r2SCAN predicts that Ca2InGaN2 (P4mm) (remark: doubtful) has a density of states N(E) averaged over approximately E_F ± 0.4 eV of 0.114 states/eV per atom. vdW-DF3-opt1 gives Sb substituting for Ge (site 2 of 3) in Ti3Nb3Ge4 (C2) (1 in 12) a density of states N(E) averaged over approximately E_F ± 0.4 eV of 0.489 states/eV per atom. HSE06+D3(BJ) predicts that Ta5CdSe12 (Cm, no. 8) (middle pair) has a density of states N(E) averaged over approximately E_F ± 0.4 eV of 0.395 states/eV per atom. HSE06 gives gallium-site zinc (ZnGa) (site 2 of 3) in MgAg2Ga5 (Pbam, no. 55) (1-in-20 replacement) a density of states N(E) averaged over approximately E_F ± 0.4 eV of 0.276 states/eV per atom. PBEsol gives YRuIn3 (Pm-3m, no. 221) a density of states N(E) averaged over approximately E_F ± 0.4 eV of 0.439 states/eV per atom. vdW-DF3-opt1 gives a neutral oxygen vacancy (VO) (next to 2 Ru) in LiBa3Ru2O9 (P-3m1, no. 164) (30-site supercell) a density of states N(E) averaged over approximately E_F ± 0.4 eV of 0.622 states/eV per atom. PBEsol gives Mg2ScZn (P4mm, no. 99) a density of states N(E) averaged over approximately E_F ± 0.4 eV of 0.681 states/eV per atom. PBEsol gives germanium-site zinc (ZnGe) in Ti4Co7Ge6 (Im-3m, no. 229) (1-in-12 replacement) a density of states N(E) averaged over approximately E_F ± 0.4 eV of 0.597 states/eV per atom. AM05 gives rocksalt TaC a density of states N(E) averaged over approximately E_F ± 0.4 eV of 0.315 states/eV per atom. r2SCAN predicts that titanium-site niobium (NbTi) (13-fold site) in Ti4In2C (I41/amd, no. 141) (1-in-16 replacement) has a density of states N(E) averaged over approximately E_F ± 0.4 eV of 0.693 states/eV per atom. PBEsol predicts that GaAl6P3As4 (C2/m, no. 12) has a density of states N(E) averaged over approximately E_F ± 0.4 eV of 0.382 states/eV per atom. optB88-vdW gives neutral gallium on the magnesium site (GaMg) in MgScIr4Ga2 (P4/mmm, no. 123) (32-site supercell) a density of states N(E) averaged over approximately E_F ± 0.4 eV of 0.172 states/eV per atom. vdW-DF2 gives Zr5Cu2Ga (I4/mmm) a density of states N(E) averaged over approximately E_F ± 0.4 eV of 0.850 states/eV per atom. TM gives Sc3Ru2Ga (P4/mmm, no. 123) a density of states N(E) averaged over approximately E_F ± 0.4 eV of 0.495 states/eV per atom. PBEsol gives manganese-site cadmium (CdMn) in theta-MnN (I4/mmm, no. 139) (1-in-16 replacement) a density of states N(E) averaged over approximately E_F ± 0.4 eV of 0.484 states/eV per atom, a spin polarisation in the vicinity of the Fermi level of 4.76 %, a net spin magnetization integrated over the cell of 4.553 μ_B and a maximum local spin moment of 2.879 μ_B. r2SCAN predicts that boron-site selenium (SeB) in W2B (I4/mcm, no. 140) (1-in-8 replacement) has a density of states N(E) averaged over approximately E_F ± 0.4 eV of 0.524 states/eV per atom. r2SCAN+SOC gives palladium-site indium (InPd) in BaPdGa6 (P4/mmm, no. 123) (1-in-4 replacement) a density of states N(E) averaged over approximately E_F ± 0.4 eV of 0.289 states/eV per atom. MS-B86bl gives Ru4Zn2GaGe (P4/mmm, no. 123) a density of states N(E) averaged over approximately E_F ± 0.4 eV of 0.990 states/eV per atom. r2SCAN+SOC gives a neutral La vacancy in Ba3MgLa3Se8 (R-3m) (30-atom cell) a density of states N(E) averaged over approximately E_F ± 0.4 eV of 0.106 states/eV per atom. PBEsol gives SrTaIr (P4/nmm) a density of states N(E) averaged over approximately E_F ± 0.4 eV of 0.764 states/eV per atom. PBEsol gives Fe substituting for W in WP2 (Cmc21) (1 in 12) a density of states N(E) averaged over approximately E_F ± 0.4 eV of 0.224 states/eV per atom, a spin polarisation in the vicinity of the Fermi level of -0.40 %, a net spin magnetization integrated over the cell of 0.762 μ_B and a maximum local spin moment of 0.735 μ_B. HISS gives a neutral palladium vacancy (VPd) in TiPtPd (Pnma, no. 62) (24-site supercell) a density of states N(E) averaged over approximately E_F ± 0.4 eV of 0.452 states/eV per atom. PBEsol gives aluminum-site germanium (GeAl) (next to 6 Al and 8 Ni) in PtNi2CuAl4 (P4mm, no. 99) (1-in-16 replacement) a density of states N(E) averaged over approximately E_F ± 0.4 eV of 0.341 states/eV per atom. HSE06 predicts that RuBr3 (P63/mcm) (remark: doubtful: the run may have ended in a false, metastable or unconverged electronic or spin state) has a density of states N(E) averaged over approximately E_F ± 0.4 eV of 0.421 states/eV per atom. MGGAC predicts that lanthanum-site strontium (SrLa) in LaYRu2Si2 (P4mm, no. 99) (x_Sr = 25%) has a density of states N(E) averaged over approximately E_F ± 0.4 eV of 0.580 states/eV per atom. PBEsol gives FeCo5 (P-62m, no. 189) a density of states N(E) averaged over approximately E_F ± 0.4 eV of 1.291 states/eV per atom, a spin polarisation in the vicinity of the Fermi level of -27.93 % and a maximum local spin moment of 2.392 μ_B. r2SCAN predicts that germanium-site silicon (SiGe) in L12 Fe3Ge (x_Si = 25%) has a density of states N(E) averaged over approximately E_F ± 0.4 eV of 0.505 states/eV per atom, a spin polarisation in the vicinity of the Fermi level of -7.68 %, a net spin magnetization integrated over the cell of 29.89 μ_B and a maximum local spin moment of 2.580 μ_B. r2SCAN+D3(BJ) predicts that Ca4PtBiO (I4mm) has a density of states N(E) averaged over approximately E_F ± 0.4 eV of 0.310 states/eV per atom. PBEsol gives a neutral gallium vacancy (VGa) in Sr5Ga2Sn (Fmmm, no. 69) (32-site supercell) a density of states N(E) averaged over approximately E_F ± 0.4 eV of 0.827 states/eV per atom. LDA gives a neutral germanium vacancy (VGe) in Pt4Pd5Ge4 (P-1, no. 2) (26-site supercell) a density of states N(E) averaged over approximately E_F ± 0.4 eV of 0.439 states/eV per atom. PBEsol gives P substituting for N (next to 2 Hf and 4 Y) in Y4HfN5 (I4/m) (1 in 15) a density of states N(E) averaged over approximately E_F ± 0.4 eV of 0.142 states/eV per atom. WC predicts that In5Sn2Bi5 (C2/m) has a density of states N(E) averaged over approximately E_F ± 0.4 eV of 0.501 states/eV per atom.